HSE06 gives SbSO3F (P21/m, No. 11) a heat of formation of -1.41 eV per atom.

MACE-MPA-0+D3(BJ) (machine-learned potential) gives LaBiInS4Cl (Cm) a cell volume per atom of 22.8 Å³/atom.